| crystal | space group | case | theory | remark | result |
|---|---|---|---|---|---|
| hafnium(IV) silicate (HfSiO4) | I41/amd, tetragonal | pair made of La replacing Hf and the H interstitial, charge -1, spin 1/2, about C1 symmetry, nucleus: H with 2 Si at 1.87 to 2.05 Å, 4 O at 1.91 to 2.14 Å and 1 La at 2.62 Å, part of the defect and with the most spin | r2SCAN on HSE06 geometries | this charge is never the stable one | A_iso(¹H) 1238 MHz; ¹H dipolar hyperfine coupling T (A∥ = a_iso + 2T) 4.34 MHz; Voronoi atomic spin population ρ 0.587 electrons |
| carbon (C) | Fd-3m, cubic | pair made of substitutional S and the H interstitial, charge 0, spin 1/2, about Cs symmetry, nucleus: H with 1 S at 1.28 Å, part of the defect, 1.28 Å from the atom with the most spin | HSE | - | A_iso(¹H) -7.26 MHz; ¹H dipolar hyperfine coupling T (A∥ = a_iso + 2T) 5.52 MHz; Voronoi atomic spin population ρ 0.017 electrons; atomic s spin population ρs (PAW sphere) -0.002 electrons |
| monoclinic hafnium(IV) oxide | P21/c, monoclinic | pair made of Ta replacing Hf and the H interstitial, charge +1, spin 1/2, about C1 symmetry, nucleus: H with 1 O at 0.98 Å and 1 Ta at 2.35 Å, part of the defect, 2.35 Å from the atom with the most spin | HSE | this charge is never the stable one | A_iso(¹H) 20.1 MHz; ¹H dipolar hyperfine coupling T (A∥ = a_iso + 2T) 4.88 MHz; Voronoi atomic spin population ρ 0.021 electrons; atomic s spin population ρs (PAW sphere) 0.005 electrons |
| zirconium(IV) silicate (ZrSiO4) | I41/amd, tetragonal | pair made of the H interstitial and the H interstitial, charge +1, spin 1/2, about C1 symmetry, nucleus: H with 1 O at 0.99 Å, part of the defect, 2.91 Å from the atom with the most spin | DD-PBE0 on HSE06 geometries | this charge is never the stable one | A_iso(¹H) 3.14 MHz; ¹H dipolar hyperfine coupling T (A∥ = a_iso + 2T) 2.55 MHz; Voronoi atomic spin population ρ 0.003 electrons |
| α-Al2O3 | R-3c | Ca on Al's site next to interstitial H, charge +1, spin 1/2, about C1 symmetry, nucleus: H with 1 O at 0.99 Å and 1 Ca at 2.15 Å, part of the defect, 6.02 Å from the atom with the most spin | r2SCAN on HSE06 geometries | - | A_iso(¹H) 0.08 MHz; ¹H dipolar hyperfine coupling T (A∥ = a_iso + 2T) 0.69 MHz; Voronoi atomic spin population ρ 0.000 electrons |
| hexagonal lanthanum sesquioxide | - | pair made of Sr replacing La and the H interstitial, charge -1, spin 1/2, about Cs symmetry, nucleus: H with 6 O at 2.46 to 2.53 Å, 5 La at 2.70 to 2.79 Å and 1 Sr at 2.71 Å, part of the defect and with the most spin | HSE | this charge is never the stable one | A_iso(¹H) 1157 MHz; ¹H dipolar hyperfine coupling T (A∥ = a_iso + 2T) 2.37 MHz; Voronoi atomic spin population ρ 0.658 electrons; atomic s spin population ρs (PAW sphere) 0.310 electrons |
| wurtzite aluminium nitride | P63mc, hexagonal | pair made of Hf replacing Al and the H interstitial, charge +1, spin 1/2, about Cs symmetry, nucleus: H with 2 Al at 2.00 to 2.01 Å, 4 N at 2.04 to 2.29 Å and 1 Hf at 2.08 Å, part of the defect and with the most spin | DD-PBE0 on HSE06 geometries | this charge is never the stable one | A_iso(¹H) 1030 MHz; ¹H dipolar hyperfine coupling T (A∥ = a_iso + 2T) 3.97 MHz; Voronoi atomic spin population ρ 0.502 electrons |
| cubic Y2O3 | Ia-3 | F on O's site next to interstitial H, charge -1, spin 1/2, about C1 symmetry, nucleus: H with 4 Y at 2.30 to 2.43 Å, 1 F at 2.48 Å and 4 O at 2.55 to 2.63 Å, part of the defect, 4.5 Å from the atom with the most spin | r2SCAN on HSE06 geometries | - | A_iso(¹H) 0.27 MHz; ¹H dipolar hyperfine coupling T (A∥ = a_iso + 2T) 0.37 MHz; Voronoi atomic spin population ρ 0.000 electrons |
| ordered Hf0.5Zr0.5O2 | Pc, monoclinic | pair made of La replacing Zr and the H interstitial, polar orthorhombic phase, Hf and Zr in alternate (001) planes, charge -1, spin 1/2, about C1 symmetry, nucleus: H with 1 O at 0.97 Å, 1 Hf at 2.36 Å, 1 Zr at 2.43 Å and 1 La at 2.94 Å, part of the defect, 2.43 Å from the atom with the most spin | PBEsol on HSE06 geometries | this charge is never the stable one | A_iso(¹H) 4.00 MHz; ¹H dipolar hyperfine coupling T (A∥ = a_iso + 2T) 1.81 MHz; Voronoi atomic spin population ρ 0.005 electrons |
| c-boron nitride | - | pair made of C replacing N and the H interstitial, charge -1, spin 1/2, about Cs symmetry, nucleus: H with 1 N at 1.04 Å and 1 B at 1.39 Å, part of the defect, 1.39 Å from the atom with the most spin | DD-PBE0 on HSE06 geometries | this charge is never the stable one | A_iso(¹H) 4.58 MHz; ¹H dipolar hyperfine coupling T (A∥ = a_iso + 2T) 25.1 MHz; Voronoi atomic spin population ρ 0.072 electrons |